Compound	Space group	Case	Method	Computed minimum direct band gap [eV]
Cd4 Mg2 S1 Se5	P1	-	LDA	0.980
C4H9NO4Se	Pc	pressure: 1.5 GPa	B3PW91	5.524